First-principles data

- C1 O8 Si2 Sn1 [C2], biaxial ε_∥ = -2.25%, (001) plane: SCAN (remark: doubtful) harmonic average of the effective mass of holes over crystal directions 3.572 m0
- As1 B2 N1 [P-6m2], keeping the B2NP lattice: rev-vdW-DF2 (remark: without LO-TO splitting) highest phonon wavenumber at q = 0 (without LO–TO splitting) 1372 1/cm
- Al5 As1 B1 N5 [P3m1]: rVV10 E_f -0.96 eV atom⁻¹
- Nb1 S4 W1 [P-6m2], keeping the WReS4 lattice: SCAN calculated electronic band gap 0.00 eV
- ordered Zr0.5Ti0.5H2 [C2/m], biaxial ε_∥ = -1%, (001) plane: DFT (PBE) unit-cell edge length a 5.456 Å, unit cell dimension b 3.345 Å, length of lattice vector c 5.580 Å, ρ_calc 4.826 g/cc, average nearest-neighbour interatomic distance 1.952 Å, minimum first-shell coordination distance d_min of Zr 2.032 Å
- Al1 As1 In3 Sb3 [Pm]: PET-OMat-S (machine-learned potential) bulk modulus B 42 GPa
- Mg1 Se2 Sr1 [R-3m]: GLLB-SC harmonic average of the effective mass of holes over crystal directions 0.450 m0
- rutile cobalt(II) fluoride: MACE-MPA-0 (machine-learned potential) lowest zone-center optical phonon frequency (negative if imaginary) 77.45 1/cm